When a boron-for-oxygen substitution in YAG (yttrium aluminium garnet) (atoms exchanged with reservoirs of the pure elements) is calculated with rev-vdW-DF2 with HSE06 band edges (remark: an unsure finite-size correction; not checked against measurements), the formation energy with Fermi level in mid gap is 7.31 eV and the most stable charge with Fermi level in mid gap is 3 e. When oxygen vacancy in amorphous In–Ga–Zn–O (In:Ga:Zn = 4:2:3) (EF at CBM, ½O2 as reference state, 168-atom structure no. 5) is calculated with HISS (remark: a learned potential made the glass; not checked against measurements), the formation energy at the most stable site (charge +2) is 2.89 eV and the formation energy at the most stable site (charge 0) is 2.91 eV. We ran r2SCAN on a Ga atom (neighbours O at 1.85, 1.85 and 1.85 Å; nearest metal Ga at 2.80 Å; 1.7 Å from the defect) with the most spin in its sphere at an O vacancy (charge +1; the missing O was bonded to 2 Ga and 2 Zn; nearest metals Ga at 1.7 Å, Zn at 2.0 Å, Ga at 2.5 Å, Zn at 2.7 Å and Zn at 2.9 Å) in non-crystalline Ga-Zn oxide of metal composition Ga:Zn = 1:1 (remark: a learned potential made the glass; this form is never the stable one in HSE06) and found that its net s spin on the atom (in its PAW sphere) is 0.097 electrons, its net p spin on the atom (in its PAW sphere) is 0.106 electrons and its net d spin on the atom (in its PAW sphere) is 0.006 electrons. We ran r2SCAN on R3m-phase InGaZnO4 doped on the In site at Lu/(Lu + In) = 25 at.% (3.1×10²¹ Lu atoms/cm³) (Ga and Zn ordered into separate layers, periodic impurities in the neutral charge state, lattice vectors from r2SCAN before doping, SOC off) (remark: not checked against measurements) and found that its band velocity relative to the undoped band's (corrected for the array's band folding, conduction band, at the level that one electron per dopant would reach) is 0.99, its spectral weight kept by the unfolded band (conduction band, at the level that one electron per dopant would reach) is 95 %, its share of the band on Lu (conduction band, at the level that one electron per dopant would reach) is 1.8 % and its share of the band on the replaced atom before doping (conduction band, at the level that one electron per dopant would reach) is 6.0 %.